DFT results

Task: estimate the r2SCAN+rVV10 result for wurtzite GaN alloyed with Zn at 8.33% of the metal sites and O at 8.33% of the non-metal sites (fully relaxed, single Ga<sub>44</sub>Zn<sub>4</sub>N<sub>44</sub>O<sub>4</sub> SQS) (remark: this method missed its lab check).
Answer: optical permittivity perpendicular to c 5.31 and optical permittivity along c 5.48

Q: What does r2SCAN+rVV10 give for an isolated slab of 6 cation layers cleaved from bulk rutile TiO<sub>2</sub> (P42/mnm) along the (100) plane (2 by 2 cell, each surface having taken up 1 H<sub>2</sub>O for every 54 Å²) (remark: the same calculation in HSE06 missed its lab check; sensitive to the arrangement of H; the k-mesh can miss a band edge)?
A: The ionisation energy (from the bulk band edge, mean of both faces) is 7.39 eV.

Task: estimate the RPBE on rescaled r2SCAN geometries result for an isolated 1.1 nm thick (111) slab of Rh (rhodium metal) in Fm-3m, #225 (thickness: 5 atomic layers, adsorbate: F (ordered, top side only), coverage: 8 atoms/nm²) (remark: this method missed its lab check on elements' work functions).
Answer: work function (mean of the top and bottom faces) 5.76 eV

Q: What does rev-vdW-DF2 give for Ru(CO)<sub>4</sub>* → Ru(CO)<sub>3</sub>* + CO* on Ru(0001) precovered with 3.9 H atoms/nm² (supercell area of 1.02 nm²) (remark: the search may have missed a lower arrangement of the layer; an earlier saddle may be higher)?
A: The Ru-O distance in the transition state (breaking bond) is 2.83 Å, the magnitude of the transition state's imaginary frequency (rigid slab) is 25 cm-1, the net Bader charge on the adsorbate in the transition state is -0.75 e and the zero-point correction to the forward barrier is 0.02 eV.

Task: estimate the r2SCAN + harmonic transition-state theory result for an interfacial Si dangling bond with two Si and one Ge neighbours at HfO<sub>2</sub>/SiO<sub>2</sub> on Si<sub>0.5</sub>Ge<sub>0.5</sub>(001) coherently strained to Si (0.6 Å into the Si0.5Ge0.5 from interface 4, the lower (001) face of Si0.5Ge0.5 against SiO2, total charge 0, reaction: Si• + H2 → Si-H + H) (remark: one path at one site in one model; the released atom ends up bonded, not free; only H's modes are counted; no tunnelling; the same calculation in HSE06 missed its lab check).
Answer: kinetic isotope effect on the forward rate, hydrogen over deuterium (at 125 °C) 4.8 and kinetic isotope effect on the forward rate, hydrogen over deuterium (at 400 °C) 2.8

Q: What does PBEsol + Landauer transport give for the (10-13) twin boundary of MoP with the WC structure (remark: the same calculation in r2SCAN missed its lab check on pure metals' clean boundaries)?
A: The specific resistance is 1.42 fΩ m², the mean electron reflection probability is 51.4 % and the Landauer conductance per area is 0.3618 ×10¹⁵ S/m².

Task: estimate the PBEsol on HSE06 geometries result for B on Si's site next to interstitial Cu in α-quartz SiO2 in P3221 (charge +1, spin 1/2, about C1 symmetry, nucleus: O with 1 B at 1.59 Å, 1 Si at 1.65 Å and 1 Cu at 1.84 Å, 1.84 Å from the atom with the most spin).
Answer: isotropic ¹⁷O hyperfine coupling a -23.4 MHz, axial ¹⁷O hyperfine coupling b (A∥ = a + 2b) -21.3 MHz, quadrupole coupling eQVzz/h of ¹⁷O 6.15 MHz and net spin on the atom (in its Voronoi cell) 0.123 electrons

Task: estimate the PBEsol ΔSCF on r2SCAN+rVV10 geometries result for a C atom (bonded to 3 H and Al; one of 2 alike) of intact adsorbed AlMe2Cl on adsorbate-free Mo (110) facet (adsorption density 0.89 nm⁻²) (remark: not checked against measurements; at best metastable, as a reacted form is lower).
Answer: core-level C 1s binding-energy shift (relative to C bonded to 3 H and Al in gaseous AlMe2Cl, after adding the adsorbate-free surface's work function) -1.71 eV